{"formula": "La₆AlSb₂(101̄0)", "sg": "P6̄2m", "case": "film 7.3 angstroms in thickness", "xc": "HSE12", "E_vac − EF [eV]": 2.60}
{"formula": "KUF₆(112̄0)", "sg": "R3̄", "case": "film 11.5 angstroms in thickness", "xc": "LDA+U", "E_vac − E_CBM [eV]": 5.44}